Simulation summary

bare W(110) slab, reaction HfCpCl3 → Hf(C5H5)Cl2* + Cl* (HfCpCl3 = trichloro(cyclopentadienyl)hafnium) at a full inhibitor layer of bis(dimethylamino)dimethylsilane (bound by SiMe2(NMe2)2 → SiC4H12N* + C2H6N*; 1.3 per nm²), 1.48 nm² supercell; r2SCAN+rVV10 (remark: not checked against measurements); E_TS − E(separated reactants) 0.65 eV; activation barrier relative to the adsorbed state 1.22 eV; reaction energy to the adsorbed products, relative to the separated reactants 0.48 eV